We ran HISS on a near-interface Si dangling bond backed by three O, SiO$_{2}$ on Si$_{0.75}$Ge$_{0.25}$(001) strained to Si (3.6 Å into the amorphous SiO2 from interface 2, total charge 0, reaction: Si• + H2O → Si-OH + H) (remark: one path at one site in one model; the bonds that change differ from those named; the released atom ends up bonded, not free; not checked against measurements) and found that its transition-state energy, E$_{TS}$, with the bare neutral dangling bond and H$_{2}$O in the gas phase as the energy zero is 0.46 eV and its energy change from the isolated neutral dangling bond and gaseous H$_{2}$O to the final state is -1.71 eV.